formula, space group, case, theory, remark, result
clinopyroxene magnesium metagermanate, C2/c, "point defect S(O) (site 2 of 3), 1 of 24 replaced", MACE-MPA-0 (machine-learned potential), -, energy of substitution 3.83 eV
PtAu₄(101) slab, I4/m, d_slab = 6.9 Å, r²SCAN, -, vacuum work function 5.25 eV
ZrFeH, Pmma, -, r²SCAN, -, near-EF spin polarization 6.18 %; largest local spin magnetic moment μ_spin 1.650 μB; ν (Hill average) 0.273; longitudinal wave speed cL in a polycrystal 5.551 km/s; vt (polycrystal) 3.100 km/s; Debye temperature derived from elastic moduli 452.2 K
MgZn5O6, C2/m, "(100) surface, 6.4 Å film", HSE, -, theoretical min. direct gap 2.531 eV
CoIr₅Cu₂Al₆, Pm, -, GGA-PBEsol, -, volume per atom 13.7 A^3/atom
LuSc5IrO12, P1, -, MACE-MPA-0+D3(BJ) (machine-learned potential), -, Voigt–Reuss–Hill shear modulus 67.75 GPa; Young's modulus E in the Hill approximation 178.5 GPa; ω_max(Γ) of the simulation cell 673.5 cm-1; mixing enthalpy with respect to R3̄ Sc₆IrO₁₂ and R3̄ Lu₆IrO₁₂ 1.999 meV per atom; ν (Hill average) 0.318; longitudinal wave speed cL in a polycrystal 6.556 km/s
In₅Sn(101̄0) slab, R32, d_slab = 8.2 Å, GGA-PBEsol, doubtful, DOS within ~0.2 eV of EF 0.483 states/eV per atom
Ca2AgIn, Pmma, -, GGA-PBEsol, -, volume per atom 25.7 A^3/atom
RbBr₂Cl(010) slab, Cm, d_slab = 7.7 Å, GGA-PBEsol, -, ionization potential 5.81 eV
Pt3Pd2, -, "(110) film, about 8 Å thick ({100} on the underlying cubic axes), with Ni for the outermost Pd", HSE, -, total magnetic moment per atom 0.59 μB per atom
IrCuZnGa, I4̄m2, -, HSE, -, theoretical energy gap 0.00 eV
NbZn₂Ga, P4/mmm, "neutral point defect Zn(Nb), supercell of 32 atoms", HSE, -, DOS within ~0.4 eV of EF 0.221 states/eV per atom